r²SCAN+rVV10 predicts that monoclinic Sr3Tc2O5(OH)4 (C2) has a theoretical smallest direct band-gap energy Eg,dir of 1.85 eV.
DFT-HSE06 gives cubic Ni7O8 (Fm-3m) a theoretical smallest direct band-gap energy Eg,dir of 3.01 eV and a crystal density of 6.29 g cm⁻³.